Compound & Symmetry & System & Theory & Result \\
\hline
FeTmGe$_2$O$_7$ & C2/m & - & PBE+U & cell parameter a 10.79 Å; unit-cell edge length b 8.715 Å; c-axis lattice parameter 6.637 Å; β angle of the conventional unit cell 116.4 deg \\
Ni$_7$Ge & P-6m2 & +1.2% biaxial strain in the (0001) plane & PBEsol & cell parameter a 4.998 Å; c-axis lattice parameter 4.007 Å; crystal density 9.263 g/cm^3; average nearest-neighbor distance ⟨d$_{NN}$⟩ 2.464 Å; smallest first-neighbour distance of germanium 2.482 Å; maximum first-shell bond length around germanium 2.499 Å \\
SnGeSi8 & Imm2 & +2% uniaxial strain along [001] & HSE06 & cell parameter a 3.909 Å; unit-cell edge length b 3.909 Å; c-axis lattice parameter 28.48 Å; crystal density 3.175 g/cm^3; average nearest-neighbor distance ⟨d$_{NN}$⟩ 2.397 Å; smallest first-neighbour distance of germanium 2.414 Å \\
SnGe3Se3Te & Pm & +1.2% biaxial strain in the (001) plane & r²SCAN+rVV10 & cell parameter a 4.782 Å; unit-cell edge length b 3.996 Å; c-axis lattice parameter 11.04 Å; crystal density 5.516 g/cm^3; average nearest-neighbor distance ⟨d$_{NN}$⟩ 2.620 Å; smallest first-neighbour distance of tin 2.772 Å \\